Computed values

| crystal | symmetry | system | experiment | theory | remark | result |
|---|---|---|---|---|---|---|
| Al₂As₃B | P3m1 | - | - | GW (G0W0 from PBE) | - | calculated band gap 1.05 eV |
| CdMo₂O₈Zn | P2 | - | - | PBEsol | - | mean atomic volume 11.6 Å³/atom |
| In2Al4PAs5 | Cm | - | - | MACE-MPA-0 (machine-learned potential) | - | incompressibility 71 GPa |
| AlAs₂Ga₂N | I-4m2 | - | - | PBEsol | - | polycrystalline shear modulus in the Voigt-Reuss-Hill approximation 46.13 GPa; Hill Young's modulus E_H 118.3 GPa; elastic constant C11 162.6 GPa; elastic constant C12 44.44 GPa; elastic constant C13 67.29 GPa; elastic constant C33 132.1 GPa |
| tungsten(IV) sulfide | - | two-dimensional (2D) nanosheet, on the lattice of WSe2 | - | optB88-vdW | - | CBM depth below vacuum 4.85 eV |
| CHfN₂W₂ | P3m1 | at 2 GPa | - | PBE | - | electronic DOS in a window of about ±0.4 eV centered on the Fermi energy 0.452 states/eV per atom |
| KSe3Cl | R3m | - | - | HSE06@PBE | - | calculated band gap 1.67 eV |
| WSeTe | - | sheet | - | PBE | - | unit-cell parameter a 3.440 angstrom; mean nearest-neighbor separation 2.622 angstrom; thickness d from the bottommost to the topmost atom 3.506 angstrom; shortest bond length from W to its first coordination sphere 2.565 angstrom; d_max from W to its first coordination shell 2.737 angstrom |
| Na₆NbO₁₆Ta | C2 | - | - | PBE | - | mean atomic volume 13.1 Å³/atom |
| KLaO₆Sn₂ | P4/mmm | - | - | PBE | doubtful: it includes the strain energy of another functional's geometry | formation enthalpy -2.08 eV per atom |
| Si₂Tc₂Th | I4/mmm | +1.6% biaxial strain in the (001) plane | - | PBEsol | - | softest optical mode frequency at q = 0 (negative if unstable) 90.03 cm⁻¹ |
| cobalt monogermanide | P2₁3 | on the lattice of CoSi | - | PET-MAD-S 1.6 (machine-learned potential) | without LO-TO splitting | maximum zone-center phonon frequency (no LO-TO splitting) 377 cm⁻¹ |
| antifluorite sodium monoxide | - | - | - | LDA | - | polycrystalline shear modulus in the Voigt-Reuss-Hill approximation 36.23 GPa; Hill Young's modulus E_H 89.85 GPa; elastic constant C11 120.5 GPa; elastic constant C12 26.14 GPa; elastic constant C44 30.34 GPa |
| thorium diantimonide | P4/nmm | +1.5% biaxial strain in the (110) plane | - | PBEsol | - | perpendicular strain ε_⊥ along the (110) normal -0.720 % |
| CaLaMn2O6 | Fm-3m | - | - | MACE-MPA-0 (machine-learned potential) | - | polycrystalline shear modulus in the Voigt-Reuss-Hill approximation 94.88 GPa; Hill Young's modulus E_H 242.0 GPa; elastic constant C11 299.5 GPa; elastic constant C12 119.8 GPa; elastic constant C44 98.39 GPa; Poisson's ratio ν_H in the Hill approximation 0.276 |
| Al₂C₄W₃Zr₃ | P3m1 | - | - | PBEsol | - | formation enthalpy -0.47 eV per atom |
| CaCo4O8 | R-3m | -1% uniaxial strain along [0001] | - | PBEsol | - | average transverse strain 0.113 % |
| Mg2Co3Ni3C2 | P-4m2 | - | - | LDA | - | mean atomic volume 10.2 Å³/atom |
| GaTlY | P-62m | on the lattice of YGaSn | - | PBEsol | - | electronic DOS in a window of about ±0.2 eV centered on the Fermi energy 0.639 states/eV per atom |
| SbSe₅Ta | I4mm | - | - | MS2 | - | electronic DOS in a window of about ±0.2 eV centered on the Fermi energy 0.440 states/eV per atom |
| Ag₅BiS₄ | Cmc2₁ | - | - | MACE-MPA-0 (machine-learned potential) | - | softest optical mode frequency at q = 0 (negative if unstable) 13.46 cm⁻¹ |
| Ga2PAs | P3m1 | - | GaP0.5As0.5 (alloy, F-43m): smallest direct gap 2.04 eV (polycrystal, 1e+17 carriers per cm³, 300 K, electroreflectance) | r2SCAN+D3(BJ) | - | calculated minimum vertical band gap 1.275 eV |
| T2-Al₂C₂Mg | - | - | - | PBE | - | calculated band gap 1.71 eV |
| O₆RuSr₂Ti | P4/mmm | at 3 GPa | - | PBEsol | - | total magnetic moment per atom 0.05 μB per atom |